Computed values

Formula	Case	Method	Remark	Result
reaction RuO(cymene)* → Ru(cymene)* + O* on Ru(10-15)	cymene: p-cymene	harmonic transition-state theory on rev-vdW-DF2	this method missed its lab check on barriers; a bond is so stretched that an adsorbate may be little more than its pieces; the barrier may be far too high, as the path may not begin at the reactant's lowest pose	log₁₀ of the forward rate constant kf (s⁻¹) at 200 °C 7.6; log₁₀ of the forward rate constant kf (s⁻¹) at 300 °C 8.6; log₁₀ of the forward rate constant kf (s⁻¹) at 400 °C 9.3
Br–H bond scission in adsorbed HBr on Mo(110) with a Br precoverage of 6.2 × 10^14 cm⁻²	slab area 1.12 × 10⁻¹⁴ cm² per cell	harmonic transition-state theory on rev-vdW-DF2	this method missed its lab check on clean surfaces' barriers; the saddle is mainly another motion than the bond's breaking	log₁₀ of the forward rate constant kf (s⁻¹) at 200 °C 12.9; log₁₀ of the forward rate constant kf (s⁻¹) at 300 °C 13.1; log₁₀ of the forward rate constant kf (s⁻¹) at 400 °C 13.1; log10 of the backward rate constant in site⁻¹ s⁻¹ at 300 °C and unit coverages -5.5
decomposition of surface-bound SiH3SiH2SiH2 to surface-bound SiH2SiH2 and SiH3 on silicon-terminated TaSi2(10-12)	-	harmonic transition-state theory on rev-vdW-DF2	this method missed its lab check on barriers	log₁₀ of the forward rate constant kf (s⁻¹) at 200 °C 10.1; log₁₀ of the forward rate constant kf (s⁻¹) at 300 °C 10.6; log₁₀ of the forward rate constant kf (s⁻¹) at 400 °C 10.9
the reaction MoO2* → MoO* + O* on Si-terminated tetragonal MoSi2(112) precovered with 12.1 O per nm²	1.24 nm² cell	harmonic transition-state theory on RPBE//rev-vdW-DF2	the surface itself rearranges; the layer rearranges into a higher form than its reference, and a lower one may exist; the layer has a lower arrangement that the search missed; may include a further rebuilding of the surface	log₁₀ of the forward rate constant kf (s⁻¹) at 200 °C -0.4; log₁₀ of the forward rate constant kf (s⁻¹) at 300 °C 1.9; log₁₀ of the forward rate constant kf (s⁻¹) at 400 °C 3.5